Ti5Te8 in C2/m, neutral titanium vacancy defect (Vac(Ti)) (8-fold site), 26-atom cell by HSE06 -> density of states within about 0.4 eV of the Fermi level 0.467 states/eV per atom
AuSb4Te7 in P-3m1 by rVV10 -> density of states within about 0.4 eV of the Fermi level 0.414 states/eV per atom
Ru6NiAl7 in R-3 by optB88-vdW -> density of states within about 0.4 eV of the Fermi level 0.674 states/eV per atom
La2Ir3ZnGe4 in C222 by r²SCAN+SOC -> density of states within about 0.4 eV of the Fermi level 0.552 states/eV per atom
Ni7Zn in Fm-3m by vdW-DF2 -> density of states within about 0.4 eV of the Fermi level 1.300 states/eV per atom, spin polarisation near the Fermi level -38.52 %, largest spin moment on one atom 0.456 μB
Sr2Zn4AlGe3 in P-4m2, neutral boron interstitial (B(i)), 30-atom cell by HISS -> density of states within about 0.4 eV of the Fermi level 0.176 states/eV per atom
ZrMnP in Pnma, hafnium-on-zirconium substitution (Hf(Zr)), 12.5% Hf by r2SCAN -> density of states within about 0.4 eV of the Fermi level 0.404 states/eV per atom, spin polarisation near the Fermi level -9.01 %, net spin moment of the cell 17.41 μB, largest spin moment on one atom 2.632 μB
ordered Zr0.25Ti0.75Zn2 in P3m1, neutral titanium vacancy defect (Vac(Ti)) (next to 3 Ti, 12 Zn and 1 Zr), 36-atom cell by r²SCAN+D3(BJ)-ATM -> density of states within about 0.4 eV of the Fermi level 0.475 states/eV per atom, spin polarisation near the Fermi level -3.60 %, net spin moment of the cell 13.73 μB, largest spin moment on one atom 1.358 μB
La2Cu4Zn3In in P-4m2, neutral Cu vacancy (site 3 of 3), 30-atom cell by r2SCAN -> density of states within about 0.4 eV of the Fermi level 0.635 states/eV per atom
W2Mo2Si6GeC9 in R3m, middle pair by r2SCAN -> density of states within about 0.4 eV of the Fermi level 0.320 states/eV per atom
Cu2C3S3 in P-1, beryllium-on-sulfur substitution (Be(S)) (site 1 of 3), 1 in 12 by HSE06 -> density of states within about 0.4 eV of the Fermi level 0.124 states/eV per atom
CuGa4Al in I4/mcm by r2SCAN -> density of states within about 0.4 eV of the Fermi level 0.286 states/eV per atom
La2CoNiN in P4/mmm, neutral hydrogen interstitial (H(i)), 30-atom cell by r²SCAN+rVV10 (remark: doubtful: the cells may differ in a second way, such as a distortion that only some of them made, so their differences needn't come from the stated change) -> density of states within about 0.4 eV of the Fermi level 0.621 states/eV per atom
TaNbCo3Al3 in P4mm by PBEsol -> density of states within about 0.4 eV of the Fermi level 0.826 states/eV per atom, spin polarisation near the Fermi level 1.45 %, largest spin moment on one atom 0.142 μB
Mg5Pd4In4 in P-1, neutral magnesium vacancy defect (Vac(Mg)) (site 1 of 2), 26-atom cell by HSE06 (remark: doubtful) -> density of states within about 0.4 eV of the Fermi level 0.258 states/eV per atom
La2IrPd3Ga4 in P-4m2, neutral palladium on the lanthanum site (Pd(La)), 30-atom cell by r2SCAN -> density of states within about 0.4 eV of the Fermi level 0.537 states/eV per atom
Sc3Pd2Cu in P-3m1, Hf substituting for Sc (next to 1 Cu and 7 Pd), 1 in 18 by PBEsol -> density of states within about 0.4 eV of the Fermi level 0.764 states/eV per atom
Ti3Nb2Ru5 in P-1, zirconium-on-niobium substitution (Zr(Nb)), 1 in 6 by r2SCAN -> density of states within about 0.4 eV of the Fermi level 0.582 states/eV per atom
TiMo2Si2C5 in R3m, vanadium-on-titanium substitution, 1 in 4 by r2SCAN -> density of states within about 0.4 eV of the Fermi level 0.361 states/eV per atom
corundum-type vanadium(III) oxide in R-3c by TASK -> density of states within about 0.4 eV of the Fermi level 0.605 states/eV per atom, spin polarisation near the Fermi level 100 %, largest spin moment on one atom 2.047 μB [expt.: ordered moment 1.2 μB (for V)]
La7RuPt4 in Cm, neutral lanthanum vacancy defect (Vac(La)) (site 1 of 7), 36-atom cell by r2SCAN -> density of states within about 0.4 eV of the Fermi level 0.740 states/eV per atom
CaPdAgZn in R3m by r²SCAN+SOC -> density of states within about 0.4 eV of the Fermi level 0.377 states/eV per atom
SrCu2Al3 in Cmcm, neutral Al vacancy (7-fold site), 24-atom cell by r2SCAN -> density of states within about 0.4 eV of the Fermi level 0.301 states/eV per atom
La2AgCu4Ge3 in P-4m2 by MGGAC -> density of states within about 0.4 eV of the Fermi level 0.373 states/eV per atom
Pt7Al in Fm-3m, Ge substituting for Al, 1 in 4 by PBEsol -> density of states within about 0.4 eV of the Fermi level 0.964 states/eV per atom
WMo4Al in P-1 by HSE06 -> density of states within about 0.4 eV of the Fermi level 0.413 states/eV per atom
Zr3V3C in Fd-3m, bismuth-on-vanadium substitution (Bi(V)) (site 2 of 2), 1 in 12 by HSE06 -> density of states within about 0.4 eV of the Fermi level 0.760 states/eV per atom
La2Pd4GeAs3 in P-4m2, neutral arsenic self-interstitial (As(i)), 30-atom cell by r²SCAN+SOC -> density of states within about 0.4 eV of the Fermi level 0.389 states/eV per atom
Sc4Zn3Al in R-3m, neutral zinc on the scandium site (Zn(Sc)) (8-fold site), 32-atom cell by HSE03 -> density of states within about 0.4 eV of the Fermi level 0.559 states/eV per atom
Li2MgNi3H9 in P-3m1 by r2SCAN -> density of states within about 0.4 eV of the Fermi level 0.133 states/eV per atom, energy of mixing from LiNiH3 and MgNiH3 in the Pm-3m structure -24.37 meV/atom
ScMnFeB2 in I-4m2 by LDA -> density of states within about 0.4 eV of the Fermi level 0.611 states/eV per atom, spin polarisation near the Fermi level 23.19 %, largest spin moment on one atom 1.694 μB
Ir4Cu in I4/m, silver-on-iridium substitution (Ag(Ir)), 25% Ag by rev-vdW-DF2 -> density of states within about 0.4 eV of the Fermi level 1.012 states/eV per atom